When GeSi₂ in P-3m1, no. 164 (biaxially strained by +2% in the (0001) plane) is calculated with GW (G₀W₀@PBEsol), the theoretical min. direct gap is 1.208 eV.